Simulation summary

With r2SCAN+U, we obtain for NpInO4 (No. 65) a mean Bader charge (In) of 2.03 e, a mean Bader charge (Np) of 2.74 e and a mean Bader charge (O) of -1.19 e. Calculations on Sn3Pt12Hf (No. 123) with r2SCAN meta-GGA yield a mean Bader charge (Hf) of 2.02 e, a mean Bader charge (Pt) of -0.47 e and a mean Bader charge (Sn) of 1.23 e. With r2SCAN+rVV10, we obtain for C30H40Br2O2S2 (No. 2) a mean Bader charge (C) of 0.04 e, a mean Bader charge (H) of 0.02 e, a mean Bader charge (O) of -1.17 e, a mean Bader charge (S) of 0.22 e and a mean Bader charge (Br) of -0.09 e. Calculations on Ca2InNbO6 (P21/c) with r2SCAN meta-GGA yield a mean Bader charge (Ca) of 1.61 e, a mean Bader charge (In) of 1.98 e, a mean Bader charge (Nb) of 2.86 e and a mean Bader charge (O) of -1.34 e. Calculations on AuIrLa2 (No. 166) with r2SCAN meta-GGA yield a mean Bader charge (La) of 1.48 e, a mean Bader charge (Ir) of -1.79 e and a mean Bader charge (Au) of -1.16 e. Calculations on AcCeNa2Se4 (No. 10) with r2SCAN+rVV10 yield a mean Bader charge (Na) of 0.86 e, a mean Bader charge (Ce) of 1.81 e, a mean Bader charge (Ac) of 1.98 e and a mean Bader charge (Se) of -1.38 e. With r2SCAN meta-GGA, we obtain for GaPt6Mg5 (No. 71) a mean Bader charge (Mg) of 1.62 e, a mean Bader charge (Pt) of -1.47 e and a mean Bader charge (Ga) of 0.73 e. With r2SCAN+rVV10, we obtain for bismuth selenoiodide (No. 62) a mean Bader charge (Bi) of 1.13 e, a mean Bader charge (Se) of -0.65 e and a mean Bader charge (I) of -0.48 e.